DFT results

compound & symmetry & case & method & result \\
\hline
strontium yttrium silver selenide SrYAgSe3 & P2_1/m & (100)-oriented surface, t_film = 8.0 Å & WC & ionization potential 5.42 eV \\
intermetallic MgSc2Hf & R-3m & (10-10)-oriented surface, t_film = 5.5 Å & HSE06 & density of states within about 0.2 eV of the Fermi level 0.913 states/eV per atom \\
CdHgSSe & P3m1 & (11-20)-oriented surface, t_film = 4.2 Å & r2SCAN & ionization potential 6.01 eV \\
LaFeCN & P4/nmm & (100)-oriented surface, t_film = 3.6 Å & r²SCAN+rVV10 & work function 2.86 eV \\